Within transition-state theory on optB88-vdW//r²SCAN+rVV10, RuO4 adsorbed on a-SiO2 with an OH site density of 4.1 sites/nm² (slab cell with a surface area of 1.45 nm²) (remark: not checked against measurements; one patch of a glass that a learned potential made; the slab has a lower form) is found to have a Arrhenius activation energy of molecular desorption (250 °C) of 0.59 eV, a log10 of the rate constant of molecular desorption in s⁻¹ (150 °C) of 8.2, a log10 of the rate constant of molecular desorption in s⁻¹ (250 °C) of 9.5, a log10 of the rate constant of molecular desorption in s⁻¹ (350 °C) of 10.4 and a log10 of the rate constant of molecular desorption in s⁻¹ (450 °C) of 11.1. Within transition-state theory on HSE06-D3(BJ)//r²SCAN+rVV10, tetrakis(dimethylamido)hafnium adsorbed on a full inhibitor layer of 2,2,6,6-tetramethyl-3,5-heptanedione (enol) (bound by Hthd + NH2* → C11H19O2* + NH3; 1.7 per nm²), less one molecule per cell, on a-Si3N4 slab terminated by NH2 (4.3 nm⁻²) and NH (4.3 nm⁻²) (slab cell with a surface area of 1.16 nm²) (remark: not checked against measurements; one patch of a glass that a learned potential made; the reference layer relaxed to a lower form; the slab has a lower form; with estimated vibrations) is found to have a Arrhenius activation energy of molecular desorption (250 °C) of 1.02 eV, a log10 of the rate constant of molecular desorption in s⁻¹ (150 °C) of 6.9, a log10 of the rate constant of molecular desorption in s⁻¹ (250 °C) of 9.3 and a log10 of the rate constant of molecular desorption in s⁻¹ (350 °C) of 10.8.